With Boltzmann equation in r2SCAN, we obtain for Tm3YO6 (Ibca) a share of the lattice thermal conductivity that is tunnelling between modes at 300 K by the Boltzmann equation in r2SCAN of 5.00 %, a ratio of the best direction's lattice thermal conductivity to the worst's at 300 K by the Boltzmann equation in r2SCAN of 1.02, a lattice thermal conductivity in its worst direction at 300 K by the Boltzmann equation in r2SCAN of 12.18 W/(m K), a mean width of the phonons, as a share of their frequency, at 300 K by the Boltzmann equation in r2SCAN of 1.30 % and a mean lattice thermal conductivity in r2SCAN at 300 K of 12.3 W/(m K).